amorphous In-Zn-O with In:Zn = 1:3, Zn atom (bonded to 4 O; 3.59 Å from the defect) at an O vacancy (charge +2; the missing O was bonded to 2 In and 1 Zn; nearest metals In at 2.3 Å, Zn at 2.3 Å, In at 2.7 Å, Zn at 2.8 Å and Zn at 2.9 Å)
functional: r2SCAN meta-GGA
remark: such values missed their lab check; a learned potential made the glass
⁶⁷Zn quadrupolar coupling constant C_Q: -15.0 MHz
η (EFG): 0.49

RuO⁺ formation from gas-phase RuOI (e⁻ + RuOI → RuO⁺ + I + 2e⁻)
functional: PBE0-D3(BJ)//ωB97X-D3(BJ)
remark: not checked against measurements; includes a large, rough spin-orbit shift; a ground state's spin is unsure
E_th (thermochemical, 0 K): 11.36 eV

reaction Ti(HBr)N* → TiN* + HBr* on N/Ti-terminated TiN(100)
functional: rev-vdW-DF2
remark: this method missed its lab check; freeing the products takes more than this barrier; only an estimate, as no saddle converged; a reactant or product has no intact minimum
activation barrier relative to the adsorbed reactant: 0.21 eV

sinoite (Si2N2O), Va_Si–Va_N, energetically preferred configuration in each charge state
functional: DD-r²SCAN
remark: not checked against measurements
(1+/0) level relative to the valence band maximum: 1.78 eV
dε(+1/0)/dP, referenced to the VBM: 1 meV/GPa
d(E_C − E_T)/dp, +1/0 level: 62 meV/GPa